Within r2SCAN meta-GGA, Na2PbV2O7 (R32) is found to have a hull distance of 76 meV per atom, an atomisation energy per atom of 5.10 eV per atom, a mass density of 3.44 g/cm³ and an E$_{form}$ (SOC) of -2.218 eV per atom.

Within r2SCAN meta-GGA, PdPt$_{6}$Cu$_{5}$ (P2/m) is found to have an ε$_{2}$^inter(3 eV) of 11 and an ε$_{2}$^inter(5 eV) of 4.6.